{"formula": "cubic Cu1 S1 Se1", "sg": "P213", "xc": "r2SCAN", "transmittance of daylight through a film 200 nm thick [%]": 7}